First-principles data

compound & symmetry & system & functional & quadrupole coupling eQVzz/h of ²⁵Mg [MHz] & field-gradient asymmetry η & net spin on the atom (in its Voronoi cell) [electrons] & net s spin on the atom (in its PAW sphere) [electrons] & net p spin on the atom (in its PAW sphere) [electrons] & net d spin on the atom (in its PAW sphere) [electrons] \\
\hline
h-boron nitride & P6₃/mmc & defect pair of substitutional Mg on the B site and a missing N atom, at the measured lattice, charge +1, spin 1/2, about Cs symmetry, nucleus: Mg with 3 N at 1.98 to 2.19 Å, part of the defect, 1.98 Å from the atom with the most spin & HSE06 & -8.33 & 0.12 & 0.001 & -0.005 & 0.001 & 0.004 \\